Within r²SCAN, the Cu-Al compound CuAl8 (space group I4/mmm) is found to have a density of 3.356 g/cm³, a mean distance to the nearest neighbour of 2.743 Å, a lattice constant a of 8.380 Å, a lattice constant c of 3.937 Å and a mean distance from the Cu site to its 12 nearest neighbours of 2.756 Å.
B2InN3 (space group P-6m2) was studied in r2SCAN+rVV10, where its density equals 4.313 g/cm³, its mean distance to the nearest neighbour equals 1.764 Å, its lattice constant a equals 2.600 Å, its lattice constant c equals 23.47 Å and its mean distance from the In site to its 3 nearest neighbours equals 2.290 Å.
the Ba-Ga-Pb compound Ba4Ga3Pb (space group Pmm2) was studied in r²SCAN, where its density equals 5.385 g/cm³, its mean distance to the nearest neighbour equals 3.151 Å, its lattice constant a equals 4.604 Å, its lattice constant b equals 5.151 Å, its lattice constant c equals 12.56 Å and its mean distance from the Pb site to its 2 nearest neighbours equals 2.896 Å.
Within r²SCAN, Sn7S5SeTe (space group R3m) is found to have a density of 5.352 g/cm³, a mean distance to the nearest neighbour of 2.824 Å, a lattice constant a of 4.168 Å, a lattice constant c of 74.11 Å and a mean distance from the Sn site to its 6 nearest neighbours of 2.995 Å.
Fr3CuAg2Bi2 (space group C2/m) was studied in HSE, where its density equals 6.949 g/cm³, its mean distance to the nearest neighbour equals 3.205 Å, its lattice constant a equals 12.03 Å, its lattice constant b equals 6.924 Å, its lattice constant c equals 8.909 Å and its β of the conventional cell equals 118.4 °.
Within r2SCAN+rVV10, nickel gallium sulfide (Ni2Ga2S5) (space group P6_3/mmc) is found to have a density of 4.367 g/cm³, a mean distance to the nearest neighbour of 2.281 Å, a lattice constant a of 3.567 Å, a lattice constant c of 28.78 Å and a mean distance from the Ni site to its 7 nearest neighbours of 2.413 Å.
the Cd-Mn-Pd compound Cd4MnPd5 (space group P4/mmm) (magnetic moments reversed on every other (110) plane) was studied in GGA-PBEsol, where its density equals 10.77 g/cm³ and its mean distance to the nearest neighbour equals 2.758 Å.
AlGa5P4Sb2 (space group P3m1) was studied in r²SCAN, where its density equals 4.471 g/cm³, its mean distance to the nearest neighbour equals 2.409 Å, its lattice constant a equals 4.003 Å, its lattice constant c equals 19.88 Å and its mean distance from the P site to its 4 nearest neighbours equals 2.410 Å.
Within r²SCAN, Sr2CuSeO6 (space group I4/m) is found to have a density of 5.861 g/cm³, a mean distance to the nearest neighbour of 1.990 Å, a lattice constant a of 5.313 Å, a lattice constant c of 8.304 Å and a mean distance from the Se site to its 6 nearest neighbours of 1.824 Å.
Within r²SCAN, Ag2LiSbTe4 (space group I-42m) is found to have a density of 5.331 g/cm³, a mean distance to the nearest neighbour of 2.777 Å, a lattice constant a of 6.511 Å, a lattice constant c of 12.56 Å and a mean distance from the Li site to its 4 nearest neighbours of 2.842 Å.
silver potassium indium oxide (AgKIn2O2) (space group Cm) was studied in r²SCAN, where its density equals 5.112 g/cm³, its mean distance to the nearest neighbour equals 2.349 Å, its lattice constant a equals 13.82 Å, its lattice constant b equals 3.237 Å, its lattice constant c equals 6.687 Å and its β of the conventional cell equals 117.4 °.
niobium cobalt germanide (NbCo4Ge3) (space group I4/mmm) was studied in GGA-PBEsol, where its density equals 9.264 g/cm³, its mean distance to the nearest neighbour equals 2.466 Å, its lattice constant a equals 3.931 Å, its lattice constant c equals 12.68 Å and its mean distance from the Nb site to its 14 nearest neighbours equals 2.735 Å.
Within GGA-PBEsol, calcium copper oxide (CaCu2O2) (space group I4_1/amd) is found to have a density of 5.139 g/cm³, a mean distance to the nearest neighbour of 1.922 Å, a lattice constant a of 5.212 Å, a lattice constant c of 9.476 Å and a mean distance from the Ca site to its 6 nearest neighbours of 2.491 Å.
Within HSE, CaWS4 (space group P2/c) is found to have a density of 4.395 g/cm³, a mean distance to the nearest neighbour of 2.380 Å, a lattice constant a of 6.358 Å, a lattice constant b of 6.721 Å, a lattice constant c of 6.390 Å and a β of the conventional cell of 102.9 °.
chromium cobalt germanide (Cr2CoGe) (space group F-43m) was studied in GGA-PBEsol (remark: doubtful), where its density equals 8.419 g/cm³, its mean distance to the nearest neighbour equals 2.471 Å, its lattice constant a equals 5.707 Å and its mean distance from the Cr site to its 8 nearest neighbours equals 2.471 Å.
Within r²SCAN, Bi2ClS4Y (space group C2/m) is found to have a density of 5.609 g/cm³, a mean distance to the nearest neighbour of 2.764 Å, a lattice constant a of 12.83 Å, a lattice constant b of 3.977 Å, a lattice constant c of 8.595 Å and a β of the conventional cell of 115.1 °.
CrGa2 (space group P6/mmm) was studied in GGA-PBEsol, where its density equals 7.305 g/cm³, its mean distance to the nearest neighbour equals 2.563 Å, its lattice constant a equals 4.243 Å, its lattice constant c equals 2.791 Å and its mean distance from the Ga site to its 3 nearest neighbours equals 2.450 Å.
Ti2MnIr2PdSn2 (space group P-4m2) was studied in r²SCAN, where its density equals 11.73 g/cm³, its mean distance to the nearest neighbour equals 2.699 Å, its lattice constant a equals 4.203 Å, its lattice constant c equals 7.044 Å and its mean distance from the Sn site to its 14 nearest neighbours equals 2.920 Å.
Within r²SCAN, the Hf-V-In compound Hf3V2In3 (space group Immm) is found to have a density of 10.50 g/cm³, a mean distance to the nearest neighbour of 2.895 Å, a lattice constant a of 4.131 Å, a lattice constant b of 4.255 Å, a lattice constant c of 17.67 Å and a mean distance from the V site to its 12 nearest neighbours of 2.929 Å.
Within r²SCAN, Be4S2Se3Zn (space group I-4m2) is found to have a density of 3.908 g/cm³, a mean distance to the nearest neighbour of 2.207 Å, a lattice constant a of 3.637 Å, a lattice constant c of 25.86 Å and a mean distance from the Be site to its 4 nearest neighbours of 2.212 Å.
Within r²SCAN, nickel germanide (Ni5Ge) (space group Cmme) (magnetic moments reversed on every other (110) plane) is found to have a density of 9.335 g/cm³ and a mean distance to the nearest neighbour of 2.462 Å.
cubic Cl6K2Sn (space group Fm-3m) (-2% isotropic strain within the (001) plane) was studied in r²SCAN, where its density equals 2.779 g/cm³, its mean distance to the nearest neighbour equals 2.665 Å, its shortest distance from Sn to its first shell of neighbours equals 2.430 Å, its longest distance from Sn to its first shell of neighbours equals 2.452 Å and its strain normal to the (001) plane equals 2.004 %. As measured, unstrained Cl6K2Sn (cubic I1_1, Fm-3m) has a density of 2.7 g/cm³.
Br4Cs2I2Ti (space group Immm) was studied in r²SCAN, where its density equals 4.274 g/cm³, its mean distance to the nearest neighbour equals 2.890 Å, its lattice constant a equals 7.941 Å, its lattice constant b equals 7.943 Å, its lattice constant c equals 10.93 Å and its mean distance from the Cs site to its 12 nearest neighbours equals 3.943 Å.
Sc6Cu2ZnAg3 (space group I4mm) was studied in GGA-PBEsol, where its density equals 5.976 g/cm³, its mean distance to the nearest neighbour equals 2.840 Å, its lattice constant a equals 4.641 Å, its lattice constant c equals 20.27 Å and its mean distance from the Sc site to its first shell of neighbours equals 3.012 Å.
WTe2F (space group R-3m) was studied in GGA-PBEsol, where its density equals 8.528 g/cm³, its mean distance to the nearest neighbour equals 2.450 Å, its lattice constant a equals 3.506 Å, its lattice constant c equals 25.14 Å and its mean distance from the W site to its 6 nearest neighbours equals 2.731 Å.
Within r²SCAN, the Ru-Ni compound Ru2Ni (space group C2/m) is found to have a density of 11.41 g/cm³, a mean distance to the nearest neighbour of 2.595 Å, a lattice constant a of 8.315 Å, a lattice constant b of 3.678 Å, a lattice constant c of 5.244 Å and a β of the conventional cell of 108.8 °.
Within r²SCAN, AuCu2In2NiZr2 (space group P-4m2) is found to have a density of 9.779 g/cm³, a mean distance to the nearest neighbour of 2.772 Å, a lattice constant a of 4.525 Å, a lattice constant c of 6.591 Å and a mean distance from the Au site to its 8 nearest neighbours of 2.853 Å.
AuAlS2 (space group I-42d) was studied in HSE, where its density equals 5.738 g/cm³, its mean distance to the nearest neighbour equals 2.327 Å, its lattice constant a equals 5.615 Å, its lattice constant c equals 10.58 Å and its mean distance from the Au site to its 4 nearest neighbours equals 2.522 Å.
Ge3Se12Sn2Ti (space group P1) was studied in r²SCAN, where its density equals 4.532 g/cm³, its mean distance to the nearest neighbour equals 2.389 Å, its lattice constant a equals 6.308 Å, its lattice constant b equals 9.636 Å, its lattice constant c equals 9.647 Å and its mean distance from the Ti site to its 4 nearest neighbours equals 2.406 Å.
the Gd-Zn-Ga compound Gd9ZnGa2 (space group Cmmm) was studied in GGA-PBEsol, where its density equals 8.384 g/cm³, its mean distance to the nearest neighbour equals 3.171 Å, its lattice constant a equals 5.027 Å, its lattice constant b equals 15.12 Å, its lattice constant c equals 8.441 Å and its mean distance from the Gd site to its first shell of neighbours equals 3.349 Å.
Within r²SCAN, Pt3Cu5 (space group Cmmm) is found to have a density of 14.35 g/cm³, a mean distance to the nearest neighbour of 2.599 Å, a lattice constant a of 7.252 Å, a lattice constant b of 7.603 Å, a lattice constant c of 3.791 Å and a mean distance from the Cu site to its 12 nearest neighbours of 2.642 Å.
BrMgSbTe2 (space group C2/m) was studied in r²SCAN, where its density equals 4.966 g/cm³, its mean distance to the nearest neighbour equals 2.817 Å, its lattice constant a equals 14.34 Å, its lattice constant b equals 4.154 Å, its lattice constant c equals 10.82 Å and its β of the conventional cell equals 93.52 °.